Formula, Space group, Case, Theory, Remark, ¹³C Fermi contact term a [MHz], b(¹³C) (where A∥ = a + 2b) [MHz], Atomic spin population (Voronoi partitioning) [electrons]
4H-carborundum, P6_3mc, "Ag interstitial (Ag_i), 4H polytype, charge 0, spin 1/2, about Cs symmetry, nucleus: C with 4 Si at 1.88 to 1.90 Å, 2.88 Å from the atom with the most spin, mean of 2 alike", DD-PBE0 on HSE06 geometries, this charge is never the stable one, 14.8, 2.96, 0.035